| crystal | case | functional | remark | net W growth per cycle at 100 °C [atoms/nm²] |
|---|---|---|---|---|
| thermal atomic layer deposition of W on W(110) from W(C6H6)2 and H2O, with W(C6H6)2 dosed first | doses: 10 Pa for 2 s then 100 Pa for 10 s, with 5 s purges | a mean-field microkinetic model on rev-vdW-DF2 (worse than guessing on published processes) | this model missed its lab check; the model has no sink for the precursor's carbon, so any that stays limits growth; saturation is unsure, as dense layers rebuild the surface; no growth of W, with solid WC favoured; that may be false, as this functional puts deposition too far uphill; the lack of growth may be false, as a ligand can't leave in the model | 0.00 |